First-principles data

[HSE06] In2Al3PSb4 in Imm2, neutral P-on-Sb antisite (site 1 of 4), 50-atom cell: computed widest band gap in the vicinity of the Fermi level = 0.985 eV, computed HOMO-LUMO gap = 0.985 eV
[HISS] B4P2AsSb in P-4m2: computed widest band gap in the vicinity of the Fermi level = 1.675 eV, computed HOMO-LUMO gap = 1.675 eV